Computed values

PBEsol predicts that ZrP (Fm-3m, no. 225) (remark: doubtful: two programs disagree under PBEsol) has an electron-phonon resistivity at 300 K of 23 μΩ-cm. PBEsol predicts that Nb3Ta2CN4 (P3m1, no. 156) (in the unit cell of Ta2W3CN4) has an electron-phonon resistivity at 300 K of 19 μΩ-cm. PBEsol gives PdZr2Si2 (Immm, no. 71) an electron-phonon resistivity at 300 K of 22 μΩ-cm. PBEsol gives Ga2Co (P4/mmm, no. 123) (ε_biax = -2% in the (110) plane) an electron-phonon resistivity at 300 K of 9 μΩ-cm. r2SCAN gives HfTaGe (Fmmm) an electron-phonon resistivity at 300 K of 32 μΩ-cm. r2SCAN gives RuW4Ta3 (Pmm2, no. 25) an electron-phonon resistivity at 300 K of 51 μΩ-cm. PBEsol gives Ga2Zn2Ba2Sr (R-3m, no. 166) an electron-phonon resistivity at 300 K of 100 μΩ-cm. r2SCAN predicts that LaCuGa (C2/m) has an electron-phonon resistivity at 300 K of 67 μΩ-cm. r2SCAN predicts that VTi3Si2 (Cmmm, no. 65) has an electron-phonon resistivity at 300 K of 49 μΩ-cm. r2SCAN gives TaNbGe2Si2 (C2/m) an electron-phonon resistivity at 300 K of 12 μΩ-cm. PBEsol predicts that Pd3Au (Pmm2, no. 25) has an electron-phonon resistivity at 300 K of 18 μΩ-cm. PBEsol gives AlHf2Zr3C2 (P3m1, no. 156) an electron-phonon resistivity at 300 K of 41 μΩ-cm. PBEsol predicts that MoTiSi (Fmmm, no. 69) has an electron-phonon resistivity at 300 K of 47 μΩ-cm. PBEsol gives PdMoV2 (P4/nmm, no. 129) (in the unit cell of V2MoAu) an electron-phonon resistivity at 300 K of 26 μΩ-cm. r2SCAN gives TaW3 (Ama2, no. 40) an electron-phonon resistivity at 300 K of 34 μΩ-cm. PBEsol predicts that NiLiTe2 (R-3m, no. 166) has an electron-phonon resistivity at 300 K of 35 μΩ-cm. PBEsol gives GaZn2Y (Amm2, no. 38) an electron-phonon resistivity at 300 K of 29 μΩ-cm. PBEsol predicts that InCuPt2 (I4/mmm, no. 139) has an electron-phonon resistivity at 300 K of 4 μΩ-cm. r2SCAN predicts that In2SbTe (P4/mmm) has an electron-phonon resistivity at 300 K of 21 μΩ-cm. r2SCAN gives IrRh2Pt (I4/mmm) an electron-phonon resistivity at 300 K of 7 μΩ-cm. r2SCAN gives Co2LaGe2 (I4/mmm, no. 139) an electron-phonon resistivity at 300 K of 20 μΩ-cm. r2SCAN gives AgMg2BaSi (I4mm, no. 107) an electron-phonon resistivity at 300 K of 23 μΩ-cm. PBEsol gives β-NbH an electron-phonon resistivity at 300 K of 9 μΩ-cm. r2SCAN gives Lu3Zr (Pm-3m) (on the lattice of Sc3Zr) an electron-phonon resistivity at 300 K of 65 μΩ-cm.